DFT results

Compound & Space group & Functional & Cell volume per atom [A^3/atom] \\
\hline
AlMn3LaN4 & #84 & r2SCAN & 12 \\